DFT results

compound, system, theory, remark, result
gas-phase reaction Pb(NMe2)2 → Pb(NMe2) + NMe2, -, r2SCAN-D4//PBE0-D3(BJ), not checked against measurements, bond dissociation enthalpy (BDE) at 298 K 174.4 kJ/mol
gas-phase reaction Cu(nacnac)(PEt3) → Cu(nacnac) + PEt3, "nacnac: N,N'-dimethyl-2,4-pentanediiminato", r2SCAN-D4//PBE0-D3(BJ), this method missed its lab check, bond dissociation enthalpy (BDE) at 298 K 169.1 kJ/mol
gas-phase reaction BiCl2(NMe2) → BiCl2 + NMe2, -, ωB97M(2)//PBE0-D3(BJ), not checked against measurements, bond dissociation enthalpy (BDE) at 298 K 196.8 kJ/mol
gas-phase reaction AuCl(PH3) → AuCl + PH3, -, r2SCAN-D4//PBE0-D3(BJ), this method missed its lab check, bond dissociation enthalpy (BDE) at 298 K 251.6 kJ/mol
gas-phase reaction ZrCp2I2 → ZrCp2I + I, -, r2SCAN-D4//PBE0-D3(BJ), not checked against measurements, bond dissociation enthalpy (BDE) at 298 K 277.2 kJ/mol
gas-phase reaction Be(NMe2)2 → Be(NMe2) + NMe2, -, PBE0-D3(BJ), not checked against measurements, bond dissociation enthalpy (BDE) at 298 K 405.1 kJ/mol; reaction entropy at 298 K and 1 bar 187 J/(mol K)
the gas-phase reaction B(NMe2)(OH)2 → B(NMe2)(OH) + OH, -, r2SCAN-D4//PBE0-D3(BJ), not checked against measurements, bond dissociation enthalpy (BDE) at 298 K 571.0 kJ/mol
gas-phase reaction P(OH)3 → P(OH)2 + OH, -, PBE0-D3(BJ), not checked against measurements, bond dissociation enthalpy (BDE) at 298 K 424.5 kJ/mol; reaction entropy at 298 K and 1 bar 165 J/(mol K)
gas-phase reaction Cr(CO)4 → Cr(CO)3 + CO, -, r2SCAN-D4//PBE0-D3(BJ), this method missed its lab check; a ground state's spin is unsure, bond dissociation enthalpy (BDE) at 298 K 198.2 kJ/mol
gas-phase reaction AlMe3(PH3) → AlMe3 + PH3, -, ωB97M-V//PBE0-D3(BJ), this method missed its lab check, "bond dissociation enthalpy (BDE) at 298 K 37.8 kJ/mol; free energy change ΔG for the reaction at 298 K, 1 bar -5 kJ/mol; free energy change ΔG for the reaction at 500 K, 1 bar -33 kJ/mol; free energy change ΔG for the reaction at 700 K, 1 bar -60 kJ/mol"
gas-phase reaction Li(acac) → Li + acac, acac: acetylacetonato, ωB97M-V//PBE0-D3(BJ), not checked against measurements, "bond dissociation enthalpy (BDE) at 298 K 485.2 kJ/mol; free energy change ΔG for the reaction at 298 K, 1 bar 443 kJ/mol; free energy change ΔG for the reaction at 500 K, 1 bar 414 kJ/mol; free energy change ΔG for the reaction at 700 K, 1 bar 385 kJ/mol"
gas-phase reaction TaCl4(iPr-amd) → TaCl4 + iPr-amd, "iPr-amd: N,N'-diisopropylacetamidinato", ωB97M(2)//PBE0-D3(BJ), not checked against measurements, bond dissociation enthalpy (BDE) at 298 K 408.6 kJ/mol
gas-phase reaction Hf(NMe2)3(OSiH3) → Hf(NMe2)3 + OSiH3, -, ωB97M-V//PBE0-D3(BJ), not checked against measurements, "bond dissociation enthalpy (BDE) at 298 K 590.7 kJ/mol; free energy change ΔG for the reaction at 298 K, 1 bar 542 kJ/mol; free energy change ΔG for the reaction at 500 K, 1 bar 505 kJ/mol; free energy change ΔG for the reaction at 700 K, 1 bar 468 kJ/mol"
gas-phase reaction SiF4(PH3) → SiF4 + PH3, -, CCSD(T)//PBE0-D3(BJ), not checked against measurements; a ligand is only loosely held, bond dissociation enthalpy (BDE) at 298 K 2.1 kJ/mol
gas-phase reaction CoCp(cod) → CoCp + cod, "cod: 1,5-cyclooctadiene", r2SCAN-D4//PBE0-D3(BJ), not checked against measurements, bond dissociation enthalpy (BDE) at 298 K 326.7 kJ/mol
gas-phase reaction Mn(SiH3)(CO)5 → Mn(SiH3)(CO)4 + CO, -, r2SCAN-D4//PBE0-D3(BJ), this method missed its lab check, bond dissociation enthalpy (BDE) at 298 K 202.7 kJ/mol